Computed values

Compound; Space group; System; Functional; Remark; Result
Cu2CoGa; Fm-3m, cubic; -; DFT-PBE; doubtful: it includes the strain energy of another functional's geometry; formation energy per atom 0.08 eV/atom
Ag2CuSn; Pmm2, orthorhombic; (001) in-plane biaxial strain of +2%, no out-of-plane cell relaxation; DFT-PBE; -; "E(ε) − E(0) 7.401 meV atom⁻¹; direction-averaged in-plane stress σ_ip (positive for tension) 3.281 GPa"
PbHg2SnO5; P3m1; -; r2SCAN+D3(BJ); -; average volume per atom 15.7 Å³/atom
magnesium germanium nitride; R3m, rhombohedral; -; AM05; -; "C44 48.70 GPa; ν (Hill average) 0.282; isotropic aggregate V_P 7.090 km/s; polycrystalline transverse sound velocity 3.905 km/s; θ_D^el 561.9 K"